CaHI in P4/nmm was studied in hybrid DFT (HSE06), where its theoretical Eg^dir equals 4.52 eV. Within hybrid DFT (HSE06), triclinic Cu₃InSnSe₅ in P1 is found to have a theoretical Eg^dir of 0.35 eV.